Calculated properties

Crystal, Symmetry, System, Theory, Remark, Result
ordered Hf1.5Ti0.5CS, P-3m1, (0001) in-plane biaxial strain of +2.4%, PBEsol, -, ΔE vs. the undeformed cell 17.89 meV/atom; half-trace of the in-plane stress tensor (compression negative) 8.298 GPa
Ba2HfTaO6, P4/mmm, -, BEEF-vdW, -, volume per atom 14.5 Å3/atom
Pb3ZnTaNbO9, P3m1, -, r²SCAN, doubtful, average electron effective mass 0.51 mₑ
ordered Zn0.5Hg0.5S0.25Te0.75, P3m1, -, HSE06, -, formation energy -0.44 eV atom⁻¹